Calculated properties

[DFT-PBE] trigonal La3Ti2AlO9 (lanthanum titanium aluminum oxide) [P-3m1, No. 164], +3% [0001]/[11-20] shear strain: net spin moment = 0.06 μ_B/atom
[WC] orthorhombic Fe-Rh-Pt-Ni compound Fe2RhPt3Ni2 [Cmmm, No. 65]: net spin moment = 1.17 μ_B/atom
[optB88-vdW] hexagonal Ca3TiCAs2 [P-6m2, No. 187]: net spin moment = 0.16 μ_B/atom
[rVV10] hexagonal Mn-Bi compound MnBi [P63/mmc, No. 194], (0001) biaxial strain, ε_∥ = +2.4%, ε_⊥ = 0: net spin moment = 1.76 μ_B/atom [experiment: unstrained MnBi (NiAs type, low-temperature phase, P63/mmc): saturation moment per atom = 1.92 μB]
[DFT-PBE] orthorhombic Pt4Co2Ge3 (platinum cobalt germanide) [Amm2, No. 38], (001) biaxial strain, ε_∥ = +1%, ε_⊥ = 0: net spin moment = 0.19 μ_B/atom
[DFT (r2SCAN)] orthorhombic RbLiMnO3 (rubidium lithium manganese oxide) [Cmcm, No. 63]: net spin moment = 0.00 μ_B/atom
[PBE+U] orthorhombic CsTlCrO3 (cesium thallium chromium oxide) [Cmcm, No. 63]: net spin moment = 0.00 μ_B/atom
[SCAN] NbMnB4 [Pmmm], +3% uniaxial strain along [010]: net spin moment = 0.00 μ_B/atom
[AM05] hexagonal W2Mn3Si (tungsten manganese silicide) [P63/mmc, No. 194], (0001)-layered antiferromagnetic order: net spin moment = 0.00 μ_B/atom
[DFT (r2SCAN)] brucite-type H2CoO2, biaxially strained by -0.5% in the (0001) plane: net spin moment = 0.60 μ_B/atom
[DFT (LDA)] orthorhombic ZrTi2TaVN5 [Imm2, No. 44]: net spin moment = 0.01 μ_B/atom
[DFT (r2SCAN)] monoclinic Bi3VNbO9 (bismuth vanadium niobium oxide) [P21, No. 4]: net spin moment = 0.07 μ_B/atom
[DFT (LDA)] hcp Co [P63/mmc, No. 194]: net spin moment = 1.49 μ_B/atom [experiment: saturation moment per atom = 1.72 μB (bulk)]
[PBE+U] triclinic MnFeB2O6 [P-1, No. 2]: net spin moment = 0.00 μ_B/atom
[DFT-PBE] orthorhombic Mn-Fe-Pt-Ni compound MnFePtNi9 [Amm2, No. 38]: net spin moment = 1.00 μ_B/atom
[WC] tetragonal NbMnN (niobium manganese nitride) [I41md, No. 109]: net spin moment = 0.00 μ_B/atom
[DFT-PBEsol] cubic NiRh2O4 (nickel rhodium oxide) [Fd-3m, No. 227] (remark: not the ground state): net spin moment = 0.00 μ_B/atom
[DFT-PBEsol] cubic Mn-Pt-Ag-Sn compound MnPtAgSn [F-43m, No. 216]: net spin moment = 1.00 μ_B/atom
[PBE+U] Pb2Ni3F10 [C2/m]: net spin moment = 0.00 μ_B/atom
[DFT-PBEsol] tetragonal Fe-Pt-Co compound Fe3Pt2Co3 [P-4m2, No. 115], (001) biaxial strain, ε_∥ = +1%, ε_⊥ = 0: net spin moment = 1.77 μ_B/atom
[DFT-PBEsol] trigonal Co-In-Ni compound CoInNi [P3m1, No. 156]: net spin moment = 0.00 μ_B/atom
[DFT-PBEsol] ZrNbCrN3 [Imm2], -1.5% biaxial strain in the (001) plane: net spin moment = 0.34 μ_B/atom
[DFT-PBEsol] hexagonal CsVBr3 (cesium vanadium bromide) [P63/mmc, No. 194], (0001)-layered antiferromagnetic order: net spin moment = 0.00 μ_B/atom
[hybrid DFT (HSE06)] cubic BaLaRu2O6 (barium lanthanum ruthenium oxide) [Fm-3m, No. 225]: net spin moment = 0.30 μ_B/atom
[DFT (r2SCAN)] orthorhombic RbFeTlF6 (rubidium iron thallium fluoride) [Imma, No. 74]: net spin moment = 0.00 μ_B/atom
[PBE+U] Ba2TiCrO6 [P3m1]: net spin moment = 0.20 μ_B/atom
[DFT (LDA)] triclinic CuC2N2Se2 [P-1, No. 2], lattice fixed to that of CuC2N2S2: net spin moment = 0.00 μ_B/atom
[DFT-PBEsol] rhombohedral Li2CoMn3O8 (lithium cobalt manganese oxide) [R3m, No. 160], biaxially strained by -1% in the (0001) plane: net spin moment = 0.42 μ_B/atom
[DFT (LDA)] W3ReS4Se4 [P-6m2]: net spin moment = 0.02 μ_B/atom
[DFT-PBEsol] CaTi2S4 [Fd-3m]: net spin moment = 0.25 μ_B/atom
[DFT-PBEsol] PdCo [R-3m]: net spin moment = 1.09 μ_B/atom [experiment: PdCo (phase not stated): saturation moment per atom = 1.16 μB]
[DFT (r2SCAN)] monoclinic Ba2Fe7Cd3O14 (barium iron cadmium oxide) [C2/m, No. 12]: net spin moment = 0.00 μ_B/atom